Computed values

With r2SCAN+rVV10, we obtain for HfZrTi2N4(1 1 0) surface (P4mm) (4.4 Å film) a density of states N(E) averaged over approximately E_F ± 0.2 eV of 0.456 states/eV per atom. With mBEEF, we obtain for LaNiGe (P4/nmm) a density of states N(E) averaged over approximately E_F ± 0.2 eV of 0.730 states/eV per atom. With PBEsol, we obtain for a (110) film of MoMn2Al (about 8 Å thick, with In for the outermost Al) a density of states N(E) averaged over approximately E_F ± 0.2 eV of 0.805 states/eV per atom, a spin polarization near the Fermi level of -34.03 % and a largest on-site spin moment of 1.907 Bohr magnetons. With PBEsol, we obtain for a (10-11) film of Au4InGa2 (about 11 Å thick (on the ordered crystal's own axes), with Sn for the outermost Ga) a density of states N(E) averaged over approximately E_F ± 0.2 eV of 0.370 states/eV per atom. Calculations on AgAl(0 0 1) surface (Fd-3m) (10.0 Å film) with r2SCAN+D4 (remark: doubtful) yield a density of states N(E) averaged over approximately E_F ± 0.2 eV of 0.365 states/eV per atom. With HISS, we obtain for Sc3FeC4 (Immm) a density of states N(E) averaged over approximately E_F ± 0.2 eV of 0.141 states/eV per atom, a spin polarization near the Fermi level of -11.50 % and a largest on-site spin moment of 2.311 Bohr magnetons. With LDA, we obtain for VCu2(11-20) surface (P6/mmm) (8.3 Å film) a density of states N(E) averaged over approximately E_F ± 0.2 eV of 1.077 states/eV per atom. With rev-vdW-DF2, we obtain for the (101) surface of SrCa2Au3 (P4/mmm) (6.9 Å film) a density of states N(E) averaged over approximately E_F ± 0.2 eV of 0.551 states/eV per atom. With r²SCAN, we obtain for Sc2Au4ZnGa(10-10) surface (R-3m) (4.0 Å film) a density of states N(E) averaged over approximately E_F ± 0.2 eV of 0.584 states/eV per atom. With HSE06, we obtain for a (001) film of Fe5Ni6Ge (about 10 Å thick (on the ordered crystal's own axes), with Mn for the outermost Fe) a density of states N(E) averaged over approximately E_F ± 0.2 eV of 0.283 states/eV per atom, a spin polarization near the Fermi level of -13.84 % and a largest on-site spin moment of 4.287 Bohr magnetons. With LDA, we obtain for the (001) surface of ZrNi4P2 (P42/mnm) (8.9 Å film) a density of states N(E) averaged over approximately E_F ± 0.2 eV of 0.771 states/eV per atom. Calculations on AuCu2Zn(1 1 0) surface (Pmm2) (10.8 Å film) with HSE06 yield a density of states N(E) averaged over approximately E_F ± 0.2 eV of 0.278 states/eV per atom. Calculations on the (10-10) surface of Sc6PtTe2 (P-62m) (20.1 Å film) with r2SCAN+SOC yield a density of states N(E) averaged over approximately E_F ± 0.2 eV of 1.060 states/eV per atom. Calculations on SrRh2Zn(11-20) surface (R-3m) (10.9 Å film) with r2SCAN+D3(BJ)-ATM yield a density of states N(E) averaged over approximately E_F ± 0.2 eV of 0.815 states/eV per atom. With PBEsol, we obtain for BaPt2In(10-10) surface (P63/mmc) (4.0 Å film) (remark: doubtful) a density of states N(E) averaged over approximately E_F ± 0.2 eV of 0.782 states/eV per atom. With PBEsol, we obtain for ScRhSi3(1 0 0) surface (Cmmm) (7.8 Å film) a density of states N(E) averaged over approximately E_F ± 0.2 eV of 0.501 states/eV per atom.